Calculated properties

## Cu3Tl2O4 (space group I4/mmm, tetragonal)
rev-vdW-DF2 results
total magnetic moment per atom: 0.0 μ_B/atom

## Ag3LiCs2Cl6 (space group C2, monoclinic)
r2SCAN+rVV10 results
total magnetic moment per atom: 0.0 μ_B/atom

## low-temperature phase MnBi (space group P63/mmc)
DFT (r2SCAN) results
total magnetic moment per atom: 2.0 μ_B/atom
experimental value: saturation moment per atom = 1.98 μB (0 K)

## ordered Mg0.75Zn0.25S (space group P-43m, cubic)
r2SCANh results
total magnetic moment per atom: 0.0 μ_B/atom